Calculated properties

HF2⁻-induced splitting of the Si–N bond of the water-solvated silicon nitride cluster Si(NH2)3-NHSi(OH)3, 3 additional explicit H₂O, etchant at 1 mol L⁻¹, associative reaction path by r2SCAN-D4/SMD//B3LYP-D4 (remark: this method missed its lab check; the change with temperature is unreliable; probably overstates the barrier, as another protonated group would leave first; ωB97M-V's Si-N barriers are far below those from measured etch rates) => log10 of the Eyring rate per bond in s⁻¹ (80 °C, 1 mol/L of etchant) 7.0
Si–O bond-breaking reaction of the SiO2 model cluster SiF3-OSi(OH)3 with HF and HCl in water, extra explicit H2O: 3, etchant: 1 mol/L, preassociated, mechanism: associative by PBE0-D3(BJ)/SMD//B3LYP-D4 (remark: this method missed its lab check; the change with temperature is unreliable) => log10 of the Eyring rate per bond in s⁻¹ (80 °C, 1 mol/L of preassociated etchant) 5.6
aqueous reaction Si(NH2)2F-NHSiH3 + F⁻ + NH4⁺ (Si–N cleavage, silicon nitride cluster model), extra explicit H2O: 3, etchant: 1 mol/L, preassociated, mechanism: associative by PBE0-D3(BJ)/SMD//B3LYP-D4 (remark: this method missed its lab check; the change with temperature is unreliable; probably overstates the barrier, as another protonated group would leave first; ωB97M-V's Si-N barriers are far below those from measured etch rates) => log10 of the Eyring rate per bond in s⁻¹ (80 °C, 1 mol/L of preassociated etchant) 6.2
attack by the O atom of aqueous NH2OH on GeO2 (modeled by the Ge(OH)3-OGe(OH)3 cluster) with rupture of the Ge–O bond, 3 additional explicit H₂O, etchant at 1 mol L⁻¹, associative reaction path by r2SCAN-D4/SMD//B3LYP-D4 (remark: this method missed its lab check; the change with temperature is unreliable) => log10 of the Eyring rate per bond in s⁻¹ (80 °C, 1 mol/L of etchant) 4.7
rupture of the silicon–carbon bond of the low-k organosilicate model compound Si(OH)3-CH3 by the OH⁻ anion in an aqueous medium, 3 additional explicit H₂O, etchant at 1 mol L⁻¹, associative reaction path by r2SCAN-D4/SMD//B3LYP-D4 (remark: this method missed its lab check; the change with temperature is unreliable) => log10 of the Eyring rate per bond in s⁻¹ (80 °C, 1 mol/L of etchant) -6.9
HF2⁻ attack on a Si(OSiH3)3-OH cluster representing SiO2 with Si–O bond rupture in aqueous medium, 3 additional explicit H₂O, etchant at 1 mol L⁻¹, associative reaction path by r2SCAN-D4/SMD//B3LYP-D4 (remark: this method missed its lab check; the change with temperature is unreliable) => log10 of the Eyring rate per bond in s⁻¹ (80 °C, 1 mol/L of etchant) 4.7
water attack facilitated by H2SO4(aq) on the SiN_x model cluster Si(OH)3-NHSiH3 with rupture of the Si–N bond, extra explicit H2O: 3, etchant: 1 mol/L, preassociated, mechanism: associative by LC-ωPBE-D3(BJ)/SMD//B3LYP-D4 (remark: this method missed its lab check; the change with temperature is unreliable; ωB97M-V's Si-N barriers are far below those from measured etch rates) => log10 of the Eyring rate per bond in s⁻¹ (80 °C, 1 mol/L of preassociated etchant) 7.0, log10 of the Eyring rate per bond in s⁻¹ (160 °C, 1 mol/L of preassociated etchant) 6.1
aqueous cleavage of the Si-Si bond of Si(BH3⁻)(SiH3)(OH)-SiH3 (a cluster model of silicon with boron) by HF, with 3 extra water molecules treated explicitly, 1 mol L⁻¹ etchant, direct pathway involving no adduct by PBE0-D3(BJ)/SMD//B3LYP-D4 (remark: this method missed its lab check; the change with temperature is unreliable) => log10 of the Eyring rate per bond in s⁻¹ (80 °C, 1 mol/L of etchant) -3.9
H3O⁺-mediated Si–N hydrolysis in the SiN_x cluster model Si(NH2)2F-NH2 in aqueous acid, 3 additional explicit H₂O, etchant at 1 mol L⁻¹, associative reaction path by r2SCAN-D4/SMD//B3LYP-D4 (remark: this method missed its lab check; the change with temperature is unreliable; ωB97M-V's Si-N barriers are far below those from measured etch rates) => log10 of the Eyring rate per bond in s⁻¹ (80 °C, 1 mol/L of etchant) 6.6, log10 of the Eyring rate per bond in s⁻¹ (160 °C, 1 mol/L of etchant) 7.7
aqueous cleavage of the Al-N bond of [Al(OH)3-NH2]⁻ (a cluster model of AlN in an alkali) by H2O2 (keeping its O-O bond), extra explicit waters: 3, etchant: 1 M, path: new group binds to the metal first by DLPNO-CCSD(T)/CBS//B3LYP-D4 plus ωB97M-V/SMD solvation (remark: this method missed its lab check; the change with temperature is unreliable; the metal has fewer neighbors than in many solids, so may react far more easily than its film; the metal may hold too few waters; ωB97M-V's barriers on metals are below measured ones) => log10 of the Eyring rate per bond in s⁻¹ (80 °C, 1 mol/L of etchant) 6.4
aqueous oxidation of the Si-Si bond of Si(OSiH3)3-SiH3 (a cluster model of silicon under its native oxide) by H2O2, 3 extra explicit waters, c(etchant) = 1 mol/L, oxidation in one step by LC-ωPBE-D3(BJ)/SMD//B3LYP-D4 (remark: this method missed its lab check; the change with temperature is unreliable) => log10 of the Eyring rate per bond in s⁻¹ (80 °C, 1 mol/L of etchant) -8.9
Ga-O bond breaking by NH3(aq) in Ga2O3 modeled as a Ga(OH)2(H2O)-OGa(OH)2(H2O) cluster, extra explicit waters: 3, etchant: 1 M, path: new group binds to the metal first by ωB97M-V/C-PCM//B3LYP-D4 (remark: this method missed its lab check; the change with temperature is unreliable; the metal has fewer neighbors than in many solids, so may react far more easily than its film; the metal may hold too few waters; ωB97M-V's barriers on metals are below measured ones; forms with a further bridge, which can be much lower, were left out) => log10 of the Eyring rate per bond in s⁻¹ (80 °C, 1 mol/L of etchant) 6.7
the aqueous cleavage of the Sn-O bond of Sn(CH3)(OH)2-OSn(OH)2CH3 (a cluster model of a tin-oxo resist) by HF with H3O⁺, 3 further explicit waters, etchant at 1 mol/L, its parts already together, a path on which the metal first binds the new group by ωB97M-V/C-PCM//B3LYP-D4 (remark: this method missed its lab check; the change with temperature is unreliable; the metal has fewer neighbors than in many solids, so may react far more easily than its film; the metal may hold too few waters; ωB97M-V's barriers on metals are below measured ones; forms with a further bridge, which can be much lower, were left out) => log10 of the Eyring rate per bond in s⁻¹ (80 °C, 1 mol/L of preassociated etchant) 5.0
H3O⁺-mediated Si–N hydrolysis in the SiN_x cluster model Si(NH2)3-NHSi(NH2)3 in aqueous acid, 3 additional explicit H₂O, etchant at 1 mol L⁻¹, associative reaction path by LC-ωPBE-D3(BJ)/SMD//B3LYP-D4 (remark: this method missed its lab check; the change with temperature is unreliable; probably overstates the barrier, as another protonated group would leave first; another path, with a much lower barrier, may be taken instead; ωB97M-V's Si-N barriers are far below those from measured etch rates) => log10 of the Eyring rate per bond in s⁻¹ (80 °C, 1 mol/L of etchant) 4.7, log10 of the Eyring rate per bond in s⁻¹ (160 °C, 1 mol/L of etchant) 6.3
aqueous-phase reaction of the [BF3-F]⁻ anion with water to break the B-F bond, in neat water with 3 additional explicit waters, direct route without adduct formation by PBE0-D3(BJ)/SMD//B3LYP-D4 (remark: this method missed its lab check; the change with temperature is unreliable) => log10 of the Eyring rate per bond in s⁻¹ (80 °C, in pure water) -8.8, log10 of the Eyring rate per bond in s⁻¹ (160 °C, in pure water) -5.6
the aqueous cleavage of the Si-Ge bond of SiH2(OH)-GeH3 (a cluster model of SiGe) by F⁻, 3 further explicit waters, etchant at 1 mol/L, associative path by PBE0-D3(BJ)/SMD//B3LYP-D4 (remark: this method missed its lab check; the change with temperature is unreliable; rough, as its top isn't a saddle; ωB97M-V's barriers for Ge and SiGe are far above those from measured etch rates) => log10 of the Eyring rate per bond in s⁻¹ (80 °C, 1 mol/L of etchant) 4.3